First-principles data

crystal, system, method, remark, surface stress f along the 6.08 Å cell axis (f > 0 for tension) [N/m], surface stress component perpendicular to the 6.08 Å axis (positive in tension) [N/m], absolute shear surface stress along the 6.08 Å lattice vector [N/m]
a free-standing (001) film of 6 cation layers cut from β (C2/m) Ga2O3, "indexed on a 12.2 × 3.0 × 5.8 Å cell, 2×1 cell, with 1 H2O taken up on each face per 37 Å² cell", r2SCAN+rVV10, not checked against measurements, 3.45, -0.98, 0.07